Formula	Space group	System	Theory	r_min(Li–Te), charge state q = 0 [Å]	off-center displacement of Li (charge state 0) [Å]	r_min(Li–Te), charge state q = -1 [Å]	off-center displacement of Li (charge state -1) [Å]	r_min(Li–Te), charge state q = -2 [Å]	off-center displacement of Li (charge state -2) [Å]
2H-MoTe2	P63/mmc	Li on Mo's site	DD-RSH-CAM	2.69	0.57	2.67	0.54	2.70	0.31